Simulation summary

| Formula | Symmetry | System | Theory | Remark | Result |
|---|---|---|---|---|---|
| reaction C6H6* → CHCHCHCHCHCH* on Ni(111) | - | - | harmonic transition-state theory on r2SCAN+rVV10//rev-vdW-DF2 | the same calculation in rev-vdW-DF2 missed its lab check on barriers | log10 of the forward rate coefficient in s⁻¹ at 200 °C 2.2; log10 of the forward rate coefficient in s⁻¹ at 300 °C 4.1; log10 of the forward rate coefficient in s⁻¹ at 400 °C 5.4; log10 of the reverse rate coefficient in s⁻¹ at 300 °C 9.8; base-10 logarithm of the reactive sticking coefficient at 300 °C 0.0 |
| gaseous FeCpMe(CO)⁻ | - | doublet, anion of: carbonyl(cyclopentadienyl)(methyl)iron | ωB97X-D3(BJ) | - | minimum Fe–C distance between central atom and ligand 1.713 Å; center-to-ligand d$_{max}$(Fe–C) 2.214 Å; C–Fe–C interatomic angle 95 deg; C-Fe-Cp angle (min.) 130 deg; C-Fe-Cp angle (max.) 135 deg |
| BaPd$_{5}$ | P6/mmm, hexagonal | relaxed using the r2SCAN functional | HSE06 + Boltzmann transport with a constant relaxation time | the same calculation in r2SCAN missed its lab check on Hall coefficients for a constant mean free path; a component's sign depends on the scattering that is assumed | low-field Hall coefficient R$_{0}$ for H ∥ a at T = 295 K -1.99 ×10⁻¹⁰ m³/C; ordinary weak-field Hall coefficient at 295 K with the field along the c axis (negative for electron-like carriers) 1.63 ×10⁻¹⁰ m³/C; low-field ordinary Hall constant at 295 K, averaged over field directions (positive if hole-like) -0.785 ×10⁻¹⁰ m³/C |
| amorphous InGaZnO4 (cooled at 270 K/ps) | - | O atom (bonded to 2 In, 1 Ga and 1 Zn; to 2 In and 1 Ga without the defect; 3.14 Å from the defect) at an O vacancy (charge +2; the missing O was bonded to 1 Ga and 2 Zn; nearest metals Ga at 2.0 Å, Ga at 3.0 Å, Zn at 3.0 Å, Zn at 3.0 Å and Ga at 3.1 Å) | r²SCAN | such values missed their lab check; a learned potential made the glass; includes a lasting rearrangement of the glass | ¹⁷O quadrupole coupling C_Q (eQV_zz/h) -3.05 MHz; EFG asymmetry parameter η 0.85 |
| clean platinum (111) surface | - | reaction Hf(NMe2)4 → Hf(NMe2)3* + NMe2* (Hf(NMe2)4 = tetrakis(dimethylamido)hafnium), A = 1.07 nm² per cell | rev-vdW-DF2//r2SCAN+rVV10 | not checked against measurements; its electronic state is in doubt | annealed-surface reaction energy, separated reactants to adsorbed products -2.98 eV |
| single Ir adatom at a B-type step on Ir(111) with Mn in every other edge site | - | - | RPBE | the same calculation in r2SCAN+rVV10 missed its lab check on metal adatoms; the adatom is metastable, as it's lower once it enters or rearranges the surface; the added element's arrangement is assumed | ΔE$_{ads}$ at the bottom of the step, from the free atom (negative for exothermic adsorption) -5.597 eV |
| fluorinated monoclinic HfO2(-111), with 18.3 F per nm² | - | surface F atom (bonded to Hf, and to Hf of the adsorbate; 0.3 Å below the adsorbate-free surface's top heavy atom) beside intact adsorbed Hf(NMe2)4, coverage 0.76 per nm² | r2SCAN on r2SCAN+rVV10 geometries | the surface is metastable, as it has a lower form; a bond of the surface opens | ground-state Bader charge of F -0.75 e; F Bader charge (core-hole state, incl. hole charge) -0.03 e |
| reaction HCl* → Cl* + H* on Si-terminated ZrSi2(021) (axes c < a < b) | - | - | harmonic transition-state theory on rev-vdW-DF2 | this method missed its lab check on barriers; the saddle is mainly another motion than the bond's breaking | log10 of the site-normalized backward rate constant in s⁻¹ at unit coverages, 300 °C -3.5; base-10 logarithm of the reactive sticking coefficient at 300 °C -0.2 |
| interstitial H near the interface of ZrO$_{2}$/SiO$_{2}$ on Si(001) | - | 1.0 Å into the Si from interface 1, the upper (001) face of Si against SiO2, bonded to 2 Si at charge +1, bonded to 1 Zr at charge -1 | HSE | one site in one model; a metastable level; a lower state of another sort isn't counted; this method missed its lab check | ε$_{vert}$(0→+1) − E$_{V}$(Si) 0.85 eV; Franck-Condon shift in the final state of the 0 → +1 charge transition 0.25 eV; mass-weighted displacement ΔQ between charge states +1 and 0 1.6 amu^½ Å |
| CoSi2 | - | A step (close-packed, with a square microfacet) on the (111) surface, fluorite structure, unreconstructed, terrace ending in a whole Si-Co-Si layer, one layer high, from the vicinal (113) surface with terraces 5.4 Å wide, second lowest-energy edge termination in PBEsol at midway chemical potentials, whose least coordinated atom is Si with 5 neighbours, stoichiometric, for the Si atom with 5 neighbours within 2.76 Å | GGA-PBEsol | - | z − z$_{bulk}$ (z along the outward normal of the vicinal surface) -0.11 Å; average bond length change relative to bulk -2.4 % |
| gaseous HfCl4(PH3) | - | name: tetrachloro(phosphine)hafnium | binary-encounter-Bethe (BEB) theory on Hartree-Fock orbitals with an ωB97M-V threshold | not checked against measurements; Hartree-Fock's electronic state may differ from DFT's | electron collisional ionisation rate coefficient in a Maxwellian plasma with kT_e = 2 eV 2.9e-16 m³/s; electron collisional ionisation rate coefficient in a Maxwellian plasma with kT_e = 3 eV 3.1e-15 m³/s; electron collisional ionisation rate coefficient in a Maxwellian plasma with kT_e = 5 eV 2.4e-14 m³/s; electron collisional ionisation rate coefficient in a Maxwellian plasma with kT_e = 10 eV 1.3e-13 m³/s |
| product-side complex on the gas-phase ligand-exchange pathway from WF$_{6}$ + Al(CH$_{3}$)$_{3}$ to W(CH$_{3}$)F$_{5}$ + Al(CH$_{3}$)$_{2}$F | - | singlet state | ωB97X-D3(BJ) | - | Al-F internuclear distance for the bond formed in going from reactants to products 1.83 Å; bond order (Mayer) of the Al–F bond formed on going from reactants to products 0.57 |
| Ti substituting for Si at the metastable form of the coincidence interface of C54 TiSi2(001) with N-terminated wurtzite AlN(000-1) | - | substituting on the most open Si site, one antisite atom per 0.79 nm², matched at 4:9 surface cells, rotated by 0.1°, AlN strained by 2.5% and 1.9%, with a the shortest axis and c the longest | r²SCAN | not checked against measurements; an idealized interface, with no sites tried inside the AlN; the clean interface may be only metastable | bulk-to-segregation-site energy difference for the solute, substitutional in bulk TiSi$_{2}$ as reference (negative = exothermic segregation) -1.87 eV |
| gas-phase dissociative electron attachment e⁻ + Sn(tBu)(NMe2)3 → Sn(tBu)(NMe2)2⁻ + NMe2 | - | - | PBE0-D3(BJ)//ωB97X-D3(BJ) | not checked against measurements | thermochemical onset at 0 K 0.40 eV |
| a shorted capacitor of polar (Pca21) Hf0.5Zr0.5O2 (001) between Mo(110) electrodes | - | 8 cation planes thick, ordered alloy, bcc Mo strained to fit the film, abrupt single-domain model, polarization counted from cubic fluorite, with Ti in place of all the outermost cations at its top interface, at the top electrode | LDA on r2SCAN+rVV10 geometries | the same calculation in r2SCAN+rVV10 missed its lab check; includes any change in the interface's bonding | ferroelectric modulation of the electron barrier height (polarisation away from minus towards the electrode) -0.61 eV |
| interstitially incorporated Ni in amorphous Si$_{3}$N$_{4}$ | - | q = +1, ensemble mean over amorphous models, lowest-energy site in each | r²SCAN | a learned potential made the glass; the guest binds to a flaw of the glass in some cells | Ni Bader charge 0.61 e; net magnetic moment (spin) 1 μB |
| CoCp2 adsorbed on bare cubic TaN(100), distorted | - | molecularly adsorbed at 0.65 per nm² | vdW-DF2 | the same calculation in r2SCAN+rVV10 missed its lab check; partly dissociated, with a bond stretched by over 18%; the thin slab distorts; the surface is metastable, as it has a lower form | E$_{ads}$ (negative for stable adsorption) -1.53 eV |
| α-cristobalite SiO$_{2}$ (101) with silanol number α$_{OH}$ = 4.9 nm⁻² (single silanols) | - | N atom (in C4H15HfN2O3Si; bonded to 2 C and Si) of the adsorbed product of the step Hf-O-H* + SiH(NMe2)3 → Hf-O-SiH(NMe2)2* + HNMe2 (earlier: HfCl4 binds at O-H and loses Cl as HCl, then H2O replaces the grafted group's Cl with OH, releasing HCl (three times)), 0.61 nm⁻² coverage | r2SCAN ΔSCF on r2SCAN+rVV10 geometries | not checked against measurements; the product may have lower forms | ΔBE(N 1s) vs. N bonded to 2 C and Si in SiH(NMe2)3(g) 0.56 eV; initial-state term of the nitrogen 1s core-level shift (CLS), taking nitrogen bonded to 2 C and Si in an isolated SiH[N(CH₃)₂]₃ molecule as zero 1.12 eV; final-state (screening) part of the N 1s shift (relative to N bonded to 2 C and Si in gaseous SiH(NMe2)3) -0.56 eV |
| a-Si$_{3}$N$_{4}$ surface bearing 4.3 NH$_{2}$ groups and 4.3 NH groups per nm² | - | reaction MoO2Br2 → MoO2Br2* (in which the surface's Si-N bond parts) at a full inhibitor layer of acetylacetone (enol) (bound by Hacac + NH2* → C5H7O2* + NH3; 3.4 per nm²), less one molecule per cell,, A = 1.16 nm² per cell | r2SCAN+rVV10 | an unconfirmed saddle; one patch of a glass that a learned potential made; the slab has a lower form | TS bond length of the reacting O–Si pair 1.77 Å; TS bond length of the reacting Si–N pair 2.38 Å; TS bond length of the reacting Mo–N pair 2.10 Å |
| CuAl$_{2}$ (copper dialuminide) | I4/mcm, tetragonal | Cu self-interstitial (Cu$_\text{i}$) | r²SCAN | not checked against measurements | saddle-point volume minus initial-state volume for a basal-plane jump 3.3 Å³; Vineyard prefactor of the jump rate, basal-plane hop 26 THz; modulus of the saddle-point imaginary phonon frequency for migration perpendicular to the c axis 3.3 THz |
| initially bare Cu(111), after adsorbing 4.6 H per nm² | - | reaction H(g) → H(surface), 0.66 nm² cell | rev-vdW-DF2//r2SCAN+rVV10 | r2SCAN+rVV10 missed its lab check | mean energy of reaction for building up this coverage from zero -2.64 eV |
| amorphous In-Ga-Zn oxide (In:Ga:Zn = 2:2:1) | - | In atom (bonded to 6 O at 2.13 to 2.24 Å), defect-free, quenched sample 5 | r²SCAN | such values missed their lab check, which had only other elements; a learned potential made the glass | ¹¹⁵In quadrupolar coupling constant C_Q 136 MHz; EFG asymmetry parameter η 0.54 |
| bare C54-TiSi2(001) | - | C atom (bonded to 2 H, C and S) of intact adsorbed BuSH, coverage 0.64 per nm² | r2SCAN ΔSCF on r2SCAN+rVV10 geometries | not checked against measurements; the thin slab distorts; the surface is metastable, as it has a lower form | core-level C 1s binding-energy shift (relative to C bonded to 2 H, C and S in gaseous BuSH, after adding the adsorbate-free surface's work function) -1.77 eV; initial-state part of the C 1s shift (relative to C bonded to 2 H, C and S in gaseous BuSH, after adding the adsorbate-free surface's work function) 0.77 eV; final-state (screening) part of the C 1s shift (relative to C bonded to 2 H, C and S in gaseous BuSH, after adding the adsorbate-free surface's work function) -2.54 eV |
| H-passivated Si(111) (one H per top Si atom) in which 2.6 H/nm² have been swapped for I | - | surface area of 1.15 nm² per cell | r2SCAN+rVV10 | - | total number of ruptured back bonds in the cell 0.0 |
| Al$_{0.75}$Sc$_{0.25}$N in the NaCl (B1) structure containing 4.17% calcium and 4.17% zirconium on the metal sites | - | zero pressure, one Al$_{32}$Sc$_{12}$Zr$_{2}$Ca$_{2}$N$_{48}$ SQS | DFT-LDA | not checked against measurements | unit-cell parameter a 4.199 Å |
| amorphous In-Ga oxide (In:Ga = 1:2) | - | 24 In atoms, defect-free, quenched sample 2 | r2SCAN with semicore states | such values missed their lab check, which had only other elements; a learned potential made the glass | all-site mean magnitude of C_Q (e²qQ/h) for ¹¹⁵In 234 MHz; average magnitude of C_Q(¹¹⁵In) for the 14 In atoms bonded to 5 O 257 MHz; average magnitude of C_Q(¹¹⁵In) for the 10 In atoms bonded to 6 O 201 MHz |
| N on O's site in amorphous In-Ga-Zn oxide (In:Ga:Zn = 4:1:1) | - | at an O site originally bonded to Ga at 1.98 Å, In at 2.11 Å, In at 2.23 Å, In at 2.43 Å | HSE | a learned potential made the glass; not checked against measurements, and a related check on crystals missed; the RPA puts such levels lower in energy; one site in one model | transition level ε(+1/−1) measured down from the CBM 0.62 eV |
| the reaction AlH2(Cp)* → AlH(Cp)* + H* on Al/Co-terminated CoAl(110) | - | - | harmonic transition-state theory on RPBE//rev-vdW-DF2 | - | log10 of the forward rate coefficient in s⁻¹ at 200 °C 12.9; log10 of the forward rate coefficient in s⁻¹ at 300 °C 13.0; log10 of the forward rate coefficient in s⁻¹ at 400 °C 13.0; log10 of the site-normalized backward rate constant in s⁻¹ at unit coverages, 300 °C 12.8; base-10 logarithm of the reactive sticking coefficient at 300 °C 0.0 |
| neutral Ca atom interacting with a neutral Cs atom in vacuum | - | lowest electronic state found, positive when Cs carries the partial positive charge | scalar-relativistic r2SCAN | - | dipole moment function μ(R) at R = 0.6 Å -1.59 D; dipole moment function μ(R) at R = 0.7 Å -2.31 D; dipole moment function μ(R) at R = 0.8 Å -1.01 D; dipole moment function μ(R) at R = 0.9 Å -0.09 D; dipole moment function μ(R) at R = 1 Å 1.60 D; dipole moment function μ(R) at R = 1.1 Å 2.40 D |
| the reaction Ru(Cp)* → Ru* + (Cp)* on Ru(10-15) | - | - | rev-vdW-DF2 | this method puts whole depositions too far uphill | energy change of the surface reaction, each species adsorbed on its own 0.29 eV |
| wurtzite zinc oxide | P6$_{3}$mc, hexagonal | O self-interstitial (O$_\text{i}$), charge +1, spin 1/2, about C1 symmetry, nucleus: O with 4 Zn at 1.93 to 1.98 Å, 2.86 Å from the atom with the most spin | HSE | - | p-projected spin magnetization within the atom's PAW sphere 0.017 electrons |
| monoclinic zirconia | - | Zr-site Al (Al$_\text{Zr}$), total spin moment of 1 μB in the 0 charge state and 0 μB in the -1 charge state | r²SCAN | the same atoms are lower as another defect; this method missed its lab check | transition level ε(0/−1) measured from the VBM 0.26 eV; transition level ε(0/−1) measured down from the CBM 3.89 eV |